## amorphous InGaZnO4 (cooled at 3 K/ps), O atom (bonded to 2 In, 1 Ga and 1 Zn at 1.88 to 2.32 Å), defect-free, quenched sample 5
r2SCAN with semicore states results
remark: such values missed their lab check; a learned potential made the glass; the sign means little, as η is near 1
oxygen-17 quadrupolar coupling C_Q: -3.53 MHz